Calculated properties

* O-precovered W(110) (θ = 0.5 ML, threefold hollows, 2×1 structure), reaction [C6H6N]* + MoO2Cl2 → Cl* + [C6H6N]MoO2Cl at a full inhibitor layer of aniline (bound by aniline → C6H6N* + ½ H2; 3.5 per nm²), 1.70 nm² of surface per supercell: r²SCAN+rVV10 (remark: an unconfirmed saddle) transition-state Mo–N distance (reacting atoms) 2.82 angstrom, transition-state Mo–Cl distance (reacting atoms) 2.69 angstrom, transition-state Cl–W distance (reacting atoms) 2.63 angstrom, transition-state N–W distance (reacting atoms) 2.96 angstrom
* bare Mo(110), reaction [C6H6N]* + MoF6 → F* + [C6H6N]MoF5* at a full inhibitor layer of aniline (bound by aniline → C6H6N* + ½ H2; 2.6 per nm²), 1.54 nm² cell: r²SCAN+rVV10 transition-state Mo–N distance (reacting atoms) 2.84 angstrom, shorter of the two Mo-F distances involved in the reaction at the transition state 1.93 angstrom, max of the two reacting Mo-F distances at the TS 4.32 angstrom
* (0001) facet of wurtzite-type ZnO bearing 5.6 bridging hydroxyl (OH) groups per square nanometer, reaction [C6H6N]* + MoO2Cl2 → Cl* + [C6H6N]MoO2Cl at a full inhibitor layer of aniline (bound by aniline + OH* → C6H6N* + H2O; 4.9 per nm²), less one molecule per cell,, 1.44 nm² of surface per supercell: r²SCAN+rVV10 (remark: an unconfirmed saddle; the polar slab has an unscreened field) transition-state Mo–N distance (reacting atoms) 2.83 angstrom, transition-state Cl–Zn distance (reacting atoms) 2.42 angstrom, transition-state Mo–Cl distance (reacting atoms) 2.88 angstrom
* Ru(0001) surface covered by a quarter monolayer of oxygen on hcp sites in a (2×2) pattern, reaction [C6H6N]* + MoCl5 → Cl* + [C6H6N]MoCl4* at a full inhibitor layer of aniline (bound by aniline → C6H6N* + ½ H2; 4.0 per nm²), 1.76 nm² of surface per supercell: r²SCAN+rVV10 (remark: an unconfirmed saddle) transition-state Mo–N distance (reacting atoms) 2.56 angstrom, transition-state Mo–Cl distance (reacting atoms) 2.69 angstrom, transition-state Cl–Ru distance (reacting atoms) 3.28 angstrom, transition-state N–Ru distance (reacting atoms) 2.17 angstrom